Au2Rb3I (Immm) by PBEsol => volume 43.4 Å³/atom
Sb4Se3 (R-3m), -1% [1-100] uniaxial strain by rVV10 => volume 29.6 Å³/atom